Simulation summary

r2SCAN+U run on manganese tin oxide MnSnO4 [#109] finished: volume = 10.7 Å3/atom
r2SCAN+rVV10 run on cesium lanthanum iodide CsLa2I5 [#127] finished: formation energy per atom = -1.65 eV atom⁻¹
r2SCAN meta-GGA run on Li4Mg3HgAs4 [P-43m] finished: formation energy per atom = -0.76 eV atom⁻¹
r2SCAN+rVV10 run on Cs2MgRu(CN)6 [#225] finished: shear modulus μ = 15 GPa, E-modulus = 41 GPa
PET-MAD, by classical dynamics at 300 K run on LaPt3Be2 [P6/mmm], temperature: 1200 finished: linear expansion coefficient α at 300 K from uMLIP molecular dynamics = 11.0 10⁻⁶/K
r2SCAN+rVV10 run on lanthanum osmium iodide La2Os2I [#194] finished: volume = 28.7 Å3/atom
r2SCAN meta-GGA run on Mn5Ge3N [P63/mcm] finished: formation energy per atom = -0.21 eV atom⁻¹
r2SCAN+U run on NaMn2CrO6 [C2/c] finished: crystal density = 3.82 g/cc, decomposition energy ΔEd (compound minus competing phases) = -23 meV/atom
DFT (PBE) run on SbB3O6 [Cc] finished: formation energy per atom = -2.12 eV atom⁻¹
r2SCAN meta-GGA run on potassium nickel oxide K5Ni2O6 [#12] finished: crystal density = 2.82 g/cc, decomposition energy ΔEd (compound minus competing phases) = 30 meV/atom, cohesive energy = 3.66 eV atom⁻¹
r2SCAN+rVV10 run on PtS2O7 [#30] finished: volume = 16.7 Å3/atom
r2SCAN+U+rVV10 run on Cs2LiMn3Cl12 [C2/m] finished: crystal density = 2.93 g/cc, decomposition energy ΔEd (compound minus competing phases) = 95 meV/atom
r2SCAN+rVV10 run on Cu(OH)F [P212121] finished: formation energy per atom = -1.34 eV atom⁻¹
DD-r2SCANH with spin-orbit coupling run on B3AsS2 [#160] finished: calculated bandgap = 1.69 eV
r2SCAN meta-GGA run on NiPO4 [P3121] finished: calculated direct band gap = 0.92 eV
HSE06 hybrid DFT run on copper scandium sulfide Cu3ScS3 [#194] finished: crystal density = 4.68 g/cc, decomposition energy ΔEd (compound minus competing phases) = 78 meV/atom